Computed values

Calculations on a neutral Cd monovacancy in tetragonal ordered Hg0.2Cd0.8Te [I-4, no. 82] (Cd-rich chemical potentials) with r2SCAN+rVV10 yield a defect formation enthalpy ΔHf of 2.57 eV.
Calculations on a neutral O vacancy in LaNiO3 [R-3c] (O-rich) with DFT (PBEsol) yield a defect formation enthalpy ΔHf of 2.17 eV.
Calculations on a neutral Sc monovacancy in triclinic MoO4Sc [P-1, no. 2] (Sc-rich chemical potentials) with r2SCAN meta-GGA yield a defect formation enthalpy ΔHf of 7.08 eV.
With r2SCAN+rVV10, we obtain for a neutral Sc vacancy in Mg2ScSbO6 [R3] (Sc-rich) a defect formation enthalpy ΔHf of 14.65 eV.